DFT results

(H3O)Br·3H2O (space group P21) by r²SCAN+rVV10 → formation energy per atom -1.00 eV per atom
C8H10Cu2F4N4O2 (space group P21/c) by r²SCAN+rVV10 → formation energy per atom -0.57 eV per atom
Gd2(C3H2O6)3·6H2O (space group R32) by r²SCAN+rVV10 → formation energy per atom -1.35 eV per atom
Hf4InAsN2 (space group P-6m2) by DFT (r2SCAN) → formation energy per atom -1.26 eV per atom
GaIn3 (space group Fm-3m) by DFT (r2SCAN) → formation energy per atom 0.09 eV per atom
AuPdSn2Sr (space group I-4m2) by DFT (r2SCAN) → formation energy per atom -0.63 eV per atom
FrO8 (space group Immm) by DFT (r2SCAN) → formation energy per atom -0.34 eV per atom
IrMoTiZr (space group F-43m) by DFT (r2SCAN) → formation energy per atom -0.58 eV per atom
C4H8Br4Si (space group P-421c) by r²SCAN+rVV10 → formation energy per atom -0.14 eV per atom
MgO15V6 (space group P1) by r²SCAN+U → formation energy per atom -2.40 eV per atom
MgRh2Sb (space group P4/mmm) by DFT (r2SCAN) → formation energy per atom -0.55 eV per atom
In3NiPd12 (space group P4/mmm) by DFT (r2SCAN) → formation energy per atom -0.34 eV per atom
Ag2Au3Mg (space group Cmmm) by DFT (r2SCAN) → formation energy per atom -0.26 eV per atom
CoRu3Sc2 (space group R-3m) by DFT (r2SCAN) → formation energy per atom -0.36 eV per atom
Ca2Cu2Ag (space group P4/mbm) by DFT (r2SCAN) → formation energy per atom -0.11 eV per atom
Ba2Se5Ti (space group P21/c) by r²SCAN+rVV10 → formation energy per atom -1.76 eV per atom
PuBr2Cl3 (space group Cm) by r²SCAN+rVV10 → formation energy per atom -1.50 eV per atom
Al (aluminum) (space group Pm-3n) by DFT (r2SCAN) → formation energy per atom 0.09 eV per atom
At2BaH2O7 (space group C2/c) by DFT (r2SCAN) → formation energy per atom -1.07 eV per atom
GaInPt (space group P-62m) by DFT (r2SCAN) → formation energy per atom -0.50 eV per atom
Ca2Cu3AgP4 (space group P-4m2) by DFT (r2SCAN) → formation energy per atom -0.56 eV per atom
LiSr3BiO6 (space group C2/c) by DFT (r2SCAN) → formation energy per atom -2.35 eV per atom
MnNi5S (space group P4/mmm) by DFT (r2SCAN) → formation energy per atom -0.22 eV per atom
Sr2NiAuSn4 (space group Amm2) by DFT (r2SCAN) → formation energy per atom -0.57 eV per atom